According to r2SCAN+rVV10, monoclinic AlSr$_{2}$Te$_{4}$ in P2$_{1}$/m has a states at the Fermi level of 0.061 per eV per atom.